* individual Sn adatom at the Ru(0001) B-step with triangular microfacets: r2SCAN+rVV10 (remark: this method missed its lab check on barriers; the slab's magnetism may be an artefact) hopping barrier along the step's foot 0.375 eV
* a single Zn adatom at an A step (with a square microfacet) of Zn(0001): RPBE (remark: the same calculation in r2SCAN+rVV10 missed its lab check on barriers) hopping barrier along the step's foot 0.139 eV, barrier for descending the step by a hop, from its upper edge 0.039 eV, barrier for descending the step by exchange, from its upper edge 0.169 eV
* Hf/Au(100), single adatom at a close-packed step: DFT (PBEsol) (remark: the same calculation in r2SCAN+rVV10 missed its lab check on barriers; the adatom is metastable, as it's lower once it enters or rearranges the surface) hopping barrier along the step's foot 0.494 eV